First-principles data

1. FeSi-type RuSi, Ni_i defect: r²SCAN Bader charge of the Ni atom in charge state 0 -1.34 e